First-principles data

- Cs$_{2}$KBiCl$_{6}$ (P2$_{1}$/c): a fit to the RPA's screening (on r²SCAN's bands) range-separation parameter 1.20 Å⁻¹